Calculated properties

* wolframite-type MgO4W: HSE06, on the structure from r2SCANh high-frequency dielectric constant (HSE06) 3.91
* BaZnO2 (space group P3121): HSE06, on the structure from r2SCAN high-frequency dielectric constant (HSE06) 3.60
* CdInAsS (space group R3m): HSE06, on the structure from r2SCANh high-frequency dielectric constant (HSE06) 7.89
* Ca3O7Sn2 (space group Cmc21): HSE06, on the structure from r2SCANh high-frequency dielectric constant (HSE06) 3.55